Computed values

* Mn₂SnS₆ (C2/m), absolute temperature 300 K: r²SCAN+rVV10 median phonon group velocity (heat-carrying modes, κ_max direction) 2.5 km s⁻¹, median lifetime of heat-carrying phonons along the direction of highest thermal conductivity 14 ps
* AlPS4 (P-42c), at 300 K: r²SCAN+rVV10 v_median of heat carriers along the axis of smallest κ 1.6 km s⁻¹, τ_median of heat carriers along the axis of smallest κ 7.0 ps
* SnP₂Se₃S₃ (R3), absolute temperature 300 K: r²SCAN+rVV10 v_median of heat carriers along the axis of smallest κ 1.4 km s⁻¹, τ_median of heat carriers along the axis of smallest κ 33 ps
* MnOSe (Pnma), at 600 K: r²SCAN+rVV10 v_median of heat carriers along the axis of smallest κ 1.4 km s⁻¹, τ_median of heat carriers along the axis of smallest κ 39 ps